Calculations on In3Ga2Al2As7 (space group R3m) with DFT (LDA) yield a cell volume per atom of 25 Å³ per atom.